Computed values

| Crystal | Space group | Case | Method | Density of states within about 0.2 eV of the Fermi energy [states/eV per atom] |
|---|---|---|---|---|
| MgTi5 | P-6m2 | - | DFT-PBEsol | 1.025 |
| NiS4V2 | C2/m | (001) facet, film 5.2 angstroms in thickness | DFT-HSE06 | 0.132 |